Simulation summary

Formula, Space group, System, Theory, Remark, Maximum zone-center phonon frequency (no LO-TO splitting) [1/cm]
In₃Al₂P₂As₃, No. 44, sheared by +3% between the [100] and [001] axes, HSE06, without LO-TO splitting, 404
Sc₂PdAg, No. 225, -, MACE-MPA-0 (machine-learned potential), without LO-TO splitting, 170
PbZnSe₂, No. 8, -, PBEsol, without LO-TO splitting, 221
AgH₄MoNO₄, No. 82, -, PET-OMAD-S+D3(BJ) (machine-learned potential), without LO-TO splitting, 3175
SrCa₂N₂, No. 164, -, PET-OMat-S+D3(BJ) (machine-learned potential), without LO-TO splitting, 393
Sr₃SnO₄, No. 38, -, HSE06, without LO-TO splitting, 486
Ga₄NAs₃, No. 38, in the unit cell of Al₄NAs₃, SevenNet-0 (machine-learned potential), without LO-TO splitting, 370
BaSrCrTaO₆, No. 216, at a pressure of 6 GPa, MACE-MPA-0 (machine-learned potential), not the ground state; without LO-TO splitting, 831
Zr₂Cu₃Si, No. 166, -, PET-OMat-S (machine-learned potential), without LO-TO splitting, 310
Ga₄P₃As, No. 156, (112̄0)-plane biaxial strain: -1%, PBEsol, without LO-TO splitting, 382
Y₃Zn, No. 123, -, LDA, without LO-TO splitting, 149
stannite Cu₂CdGeTe₄, -, -, r²SCAN, without LO-TO splitting, 222